Computed values

When Sr3MnTiO7 (space group I4mm) is calculated with r²SCAN+U, the density is 5.28 g/cm³ and the energy above competing phases is 11 meV/atom.